| Formula | Space group | Case | Theory | Remark | Result | experiment |
|---|---|---|---|---|---|---|
| YPd$_{2}$Zn$_{5}$ | C2/m | - | PET-MAD-S 1.6 (machine-learned potential) | - | volume per atom 16.9 Å³ per atom | - |
| (100)-oriented TaWMo surface | Fmm2 | thickness t = 7.9 Å | PBEsol | - | WF 4.17 eV | - |
| UCrC$_{2}$ | Pnma | Si on the C site (6-fold site), 1/16 substitution | PBEsol+SOC | doubtful: it includes the strain energy of another functional's geometry | energy of substitution 2.21 eV | - |
| Ga$_{2}$In$_{8}$AsP$_{3}$Sb$_{6}$ | Pm | - | r2SCAN | - | volume per atom 30.4 Å³ per atom | - |
| Cs2SnPbSe6 | P1 | - | r2SCAN | - | computed energy gap 0.66 eV | - |
| ZrTe | - | freestanding sheet | r2SCAN | - | WF 3.72 eV | - |
| chalcopyrite ZnGeAs$_{2}$ | - | - | HSE06 | - | computed largest E$_{g}$ near the Fermi energy 0.980 eV; computed energy separation between the highest filled and lowest empty states 0.980 eV | band gap 1.15 eV |
| NbW3Mo2C3 | P3m1 | neutral Mo vacancy (site 1 of 2), 36-atom cell, from the pure elements | rev-vdW-DF2 | doubtful: it includes the strain energy of another functional's geometry | E$_{form}$ 3.83 eV | - |
| HfTa$_{3}$C$_{2}$As$_{2}$ | P3m1 | - | PET-OMat-S (machine-learned potential) | without LO-TO splitting | highest Γ-point phonon frequency 616 cm^-1 | - |
| Hf7TiTa4Fe4 | C2/m | - | r2SCAN | - | electronic density of states near the Fermi level (within about 0.4 eV) 0.941 states/eV per atom; spin polarization near E$_{F}$ -3.90 %; maximum local spin moment 1.491 μB; ΔH$_{mix}$ relative to Ti$_{2}$TaFe (I4/mmm) and Hf$_{2}$TaFe (I4/mmm) 9.236 meV per atom | - |
| (11$\bar{2}$0)-oriented Zr$_{2}$PtPdGa$_{2}$ surface | P$\bar{6}$m2 | thickness t = 8.9 Å | r2SCAN | - | surface energy 1.89 J/m² | - |
| LiZrRhPb | F-43m | (110) surface, 13.7 Å film | PBEsol | - | surface energy 1.60 J/m² | - |